Calculated properties

1. Hf3InN in Pmmm: PBEsol formation energy -0.86 eV per atom